Calculated properties

Crystal	Space group	Functional	Remark	Result
CaVO2	R-3m	hybrid DFT (HSE06)	-	calculated E_gap 3.28 eV
Fe3Co4Ga	P4/mmm	DFT (r2SCAN)	-	V/N 11.4 Å^3/atom
BaSr2O3	Immm	hybrid DFT (HSE06)	-	calculated E_g (direct) 3.95 eV
BiTa2O6F	Imma	hybrid DFT (HSE06)	-	calculated E_gap 3.78 eV
Ca6Zn2In	P-62m	r2SCAN+rVV10, for the best-conducting or the mean polarisation	above a zero of ε1 at 3.06 eV that is too damped to count	lowest plasmon energy for the most conductive or the average polarisation 10.42 eV
Pt2In3	P-3m1	Ziman's formula (on r2SCAN's electron-phonon coupling, with PBEsol's spin-orbit correction)	-	phonon-limited TCR at 300 K (r2SCAN, including any SOC correction) 0.345 % per K
Ca5V3O13	P63/m	r2SCAN, with HSE06's ε∞	-	frequency of the highest optical mode at the Γ point (LO–TO splitting included) 949 cm⁻¹; wavenumber span over which the real part of the dielectric function ε_1 is negative, within 770 to 1250 cm⁻¹ 95.8 cm⁻¹
tetragonal double perovskite Sr2ZnWO6(101) surface	-	DFT (r2SCAN)	-	specific surface energy 1.05 J/m2
AlAs	-	r2SCAN with the gap of HSE06, with independent particles	-	max. principal optical refractive index extrapolated to zero photon energy 2.84; WDD single-effective-oscillator energy E_o 5.2 eV
NaRu2V3O12	P-1	r2SCAN+U	-	ρ 3.94 g cm⁻³; decomposition energy ΔE_d (compound minus competing phases) 87 meV atom⁻¹
ZrTa3C4	R-3m	DFT (r2SCAN)	-	ρ 12.26 g cm⁻³; decomposition energy ΔE_d (compound minus competing phases) 3 meV atom⁻¹; DOS at the Fermi level 0.28 per eV per atom
Cd8TeS7	F-43m	hybrid DFT (HSE06)	-	calculated E_gap 1.66 eV